Calculated properties

Tl$_{2}$YLaS$_{4}$ (P2/m, No. 10) (+0.8% biaxial strain in the (001) plane) was studied in r2SCAN, where its E(ε) − E(0) equals 0.972 meV/atom and its half-trace of the in-plane stress tensor (compression negative) equals 0.694 GPa.